Simulation summary

We ran HSE on Ca3Ga3N5 (No. 2) and found that its calculated energy gap is 2.92 eV.
When Ca4Au5Ge3 (No. 8) is calculated with r²SCAN, the width of the spectral range with hyperbolic behavior is 0.00 eV, the C* (CIE L*C*h) is 8, the perceptual lightness L* is 77, the CIE a* is -2, the color coordinate b* is 7 and the smallest principal plasma frequency ħω_p is 1.59 eV.
When MgBe2P2 (No. 164) is calculated with MPB, on r²SCAN with the gap of HSE06, the minimum waveguide pitch (two guides, λ = 1550 nm) is 1239 nm.
We ran r²SCAN+rVV10 on the (10-11) surface of hR3-CaSi2 and found that its vacuum work function is 4.17 eV.
We ran r²SCAN on Mg3Au2Zn (No. 65) and found that its shear elastic modulus is 31 GPa and its modulus of elasticity in tension is 83 GPa.
When Y2HgO4 (P-3m1) (temperature: 300) is calculated with r²SCAN, the c-axis lattice thermal conductivity at 300 K from the Boltzmann transport equation with r2SCAN is 6.25 W/(m·K).
When BaGdCl5 (No. 15) is calculated with r²SCAN, the cell volume per atom is 26.2 Å³/atom.
We ran r²SCAN+U+rVV10 on ilmenite-type NaMnCl3 (remark: the magnetic order is undecided) and found that its magnetic moment is 0.00 μ_B/atom.
In experiments on RuMo2Se4 (Chevrel phase, R-3), the band gap is 1.3 eV. When RuMo2Se4 (No. 1) is calculated with HSE, the calculated energy gap is 0.84 eV.
When Sc6Fe2Cd (No. 71) is calculated with r²SCAN, the average Sc 2p3/2 screening shift is -0.16 eV.
When the (11-20) surface of HoNiCu4 (No. 187) (NM calculation) is calculated with GGA-PBEsol, the surface energy per unit area is 1.77 J/m².
When MgFeGaO4 (No. 91) is calculated with r²SCAN, the cell volume per atom is 10.3 Å³/atom.